[r2SCAN+rVV10] bare tetragonal SrTiO3(001), SrO-ended, after 5.0 O per nm² were each replaced by 2 F, removal of one surface atom as TiF4(g), in-plane supercell area: 1.21 nm2 (remark: not checked against measurements; a rebuilt layer, which a real surface needn't reach; an upper bound): removal energy (at the easiest site found, with any ligands taken from the surface) = 7.55 eV
[HSE06//r2SCAN+rVV10] initially bare MgO(100) after substitution of 5.7 O per nm², each by 2 Cl, removal of one surface atom as MgCl2(g), in-plane supercell area: 1.41 nm2 (remark: not checked against measurements; a rebuilt layer, which a real surface needn't reach; an upper bound): removal energy (at the easiest site found, with any ligands taken from the surface) = 2.73 eV
[RPBE//r2SCAN+rVV10] bare GaAs(110) following oxygen adsorption, 26.6 × 10¹⁴ cm⁻² O added, removal of one surface atom as AsO(g), in-plane supercell area: 1.35 nm2 (remark: not checked against measurements; a rebuilt layer, which a real surface needn't reach; an upper bound): removal energy (at the easiest site found, with any ligands taken from the surface) = 3.43 eV
[r2SCAN+rVV10] rearranged form of bare C54-TiSi2(001), after adsorbing 11.5 O per nm², removal of one surface atom as Ti(g), 1.57 nm² cell (remark: not checked against measurements; a rebuilt layer, which a real surface needn't reach; an upper bound; r2SCAN+rVV10's magnetism here may be an artefact): removal energy (at the easiest site found, with any ligands taken from the surface) = 6.40 eV
[RPBE//r2SCAN+rVV10] Ge(110) with a full top-site H termination (one H per top Ge atom) after adsorbing 8.8 H per nm², removal of one surface atom as GeH2(g), in-plane supercell area: 1.36 nm2 (remark: not checked against measurements; a rebuilt layer, which a real surface needn't reach; an upper bound): removal energy (at the easiest site found, with any ligands taken from the surface) = 1.60 eV
[r2SCAN+rVV10] rearranged form of bare β-Si3N4(0001), after replacing 2.0 N per nm² by 3 Br each, removal of one surface atom as SiBr4(g), 1.50 nm² cell (remark: not checked against measurements; a rebuilt layer, which a real surface needn't reach; an upper bound): removal energy (at the easiest site found, with any ligands taken from the surface) = 9.57 eV
[RPBE//r2SCAN+rVV10] bare ZrN(100) following oxygen adsorption, 4.8 × 10¹⁴ cm⁻² O added, removal of one surface atom as ZrO2(g), in-plane supercell area: 0.84 nm2 (remark: not checked against measurements; a rebuilt layer, which a real surface needn't reach; an upper bound): removal energy (at the easiest site found, with any ligands taken from the surface) = 9.10 eV
[rev-vdW-DF2//r2SCAN+rVV10] initially bare Au(100), after adsorbing 0.7 Cl per nm², removal of one surface atom as Au(g), 1.34 nm² cell (remark: not checked against measurements; an upper bound): removal energy (at the easiest site found, with any ligands taken from the surface) = 3.78 eV
[rev-vdW-DF2//r2SCAN+rVV10] GaN (10-10) slab with every top Ga bonded to one F and every top N to one H, after 2.0 N/nm² were exchanged, each N for 3 F, removal of one surface atom as GaF3(g), in-plane supercell area: 0.99 nm2 (remark: not checked against measurements; a rebuilt layer, which a real surface needn't reach; an upper bound): removal energy (at the easiest site found, with any ligands taken from the surface) = 1.63 eV
[r2SCAN+rVV10] rearranged form of fluorinated α-Al2O3(1-102), with terminal F and bridging F, after replacing 1.6 O per nm² by 2 F each, removal of one surface atom as AlF3(g), in-plane supercell area: 1.22 nm2 (remark: not checked against measurements; a rebuilt layer, which a real surface needn't reach; an upper bound): removal energy (at the easiest site found, with any ligands taken from the surface) = 3.26 eV
[r2SCAN+rVV10] initially bare Ag(111), after adsorbing 27.8 O per nm², removal of one surface atom as Ag(g), 0.86 nm² cell (remark: not checked against measurements; a rebuilt layer, which a real surface needn't reach; an upper bound; the slab may be too thin): removal energy (at the easiest site found, with any ligands taken from the surface) = 3.37 eV
[r2SCAN+rVV10] 4H polytype SiC(11-20), adsorbed Cl coverage 11.2 nm⁻² on the initially clean surface, removal of one surface atom as CCl4(g), in-plane supercell area: 1.07 nm2 (remark: not checked against measurements; a rebuilt layer, which a real surface needn't reach; an upper bound): removal energy (at the easiest site found, with any ligands taken from the surface) = 8.50 eV
[rev-vdW-DF2//r2SCAN+rVV10] initially unpassivated, dimerized silicon (100) in the buckled p(2×2) structure, after taking up 5.1 HCl per nm² by adsorption, removal of one surface atom as SiCl4(g), in-plane supercell area: 1.18 nm2 (remark: not checked against measurements; a rebuilt layer, which a real surface needn't reach; an upper bound): removal energy (at the easiest site found, with any ligands taken from the surface) = 2.98 eV
[rev-vdW-DF2//r2SCAN+rVV10] initially adsorbate-free p(2×2) buckled-dimer Si0.5Ge0.5(100), bearing 9.8 adsorbed Br atoms per nm², removal of one surface atom as GeBr(g), in-plane supercell area: 1.23 nm2 (remark: not checked against measurements; a rebuilt layer, which a real surface needn't reach; an upper bound; one random arrangement of the alloy): removal energy (at the easiest site found, with any ligands taken from the surface) = 4.05 eV
[r2SCAN+rVV10] initially bare Pd(111), after adsorbing 7.6 F per nm², removal of one surface atom as Pd(g), 0.79 nm² cell (remark: not checked against measurements; a rebuilt layer, which a real surface needn't reach; an upper bound; its electronic state is in doubt; r2SCAN+rVV10's magnetism here may be an artefact): removal energy (at the easiest site found, with any ligands taken from the surface) = 4.92 eV
[RPBE//r2SCAN+rVV10] initially bare cubic TaN(100) after substitution of 5.2 N per nm², each by 3 Cl, removal of one surface atom as Ta(g), in-plane supercell area: 0.77 nm2 (remark: not checked against measurements; a rebuilt layer, which a real surface needn't reach; an upper bound; r2SCAN+rVV10's magnetism here may be an artefact; the slab may be too thin; the starting surface has a lower form): removal energy (at the easiest site found, with any ligands taken from the surface) = 8.47 eV
[RPBE//r2SCAN+rVV10] rearranged hydroxylated h-La2O3(0001) (OH-terminated) + 5.0 adsorbed HF/nm², removal of one surface atom as LaF3(g), in-plane supercell area: 1.20 nm2 (remark: not checked against measurements; a rebuilt layer, which a real surface needn't reach; an upper bound): removal energy (at the easiest site found, with any ligands taken from the surface) = 2.61 eV
[RPBE//r2SCAN+rVV10] clean Ta(110) surface after uptake of 13.0 Cl atoms/nm², removal of one surface atom as TaCl5(g), in-plane supercell area: 0.92 nm2 (remark: not checked against measurements; an upper bound): removal energy (at the easiest site found, with any ligands taken from the surface) = -2.20 eV
[r2SCAN+rVV10] AlN(0001), with three F for every four top Al atoms, after replacing 6.0 N per nm² by 3 F each, removal of one surface atom as AlF3(g), 1.00 nm² cell (remark: not checked against measurements; a rebuilt layer, which a real surface needn't reach; an upper bound; the polar slab has an unscreened field): removal energy (at the easiest site found, with any ligands taken from the surface) = 3.37 eV
[HSE06//r2SCAN+rVV10] GeO2(110) (rutile, initially clean) following 1:2 O-to-Cl exchange of 3.7 O/nm², removal of one surface atom as GeCl4(g), in-plane supercell area: 1.07 nm2 (remark: not checked against measurements; an upper bound; sensitive to the slab's thickness): removal energy (at the easiest site found, with any ligands taken from the surface) = 0.20 eV
[rev-vdW-DF2//r2SCAN+rVV10] bare In0.5Ga0.5As(110) following chlorine adsorption, 11.0 × 10¹⁴ cm⁻² Cl added, removal of one surface atom as InCl2(g), in-plane supercell area: 1.46 nm2 (remark: not checked against measurements; a rebuilt layer, which a real surface needn't reach; an upper bound; the alloy is an ordered stand-in): removal energy (at the easiest site found, with any ligands taken from the surface) = 3.15 eV
[rev-vdW-DF2//r2SCAN+rVV10] Br-substituted m-WO3(001), initially bare, with 5.5 O per nm² removed and 2 Br added for each, removal of one surface atom as WO2Br2(g), in-plane supercell area: 1.08 nm2 (remark: not checked against measurements; a rebuilt layer, which a real surface needn't reach; an upper bound): removal energy (at the easiest site found, with any ligands taken from the surface) = 1.58 eV
[rev-vdW-DF2//r2SCAN+rVV10] pristine VN(100) surface, removal of one surface atom as V(g), in-plane supercell area: 0.67 nm2 (remark: not checked against measurements; an upper bound; its electronic state is in doubt): removal energy (at the easiest site found, with any ligands taken from the surface) = 8.02 eV
[RPBE//r2SCAN+rVV10] HF-covered fluorinated anatase TiO2(001) (4.7 terminal F and 1.6 adsorbed HF per nm²), removal of one surface atom as TiF4(g), in-plane supercell area: 1.28 nm2 (remark: not checked against measurements; a rebuilt layer, which a real surface needn't reach; an upper bound): removal energy (at the easiest site found, with any ligands taken from the surface) = 1.13 eV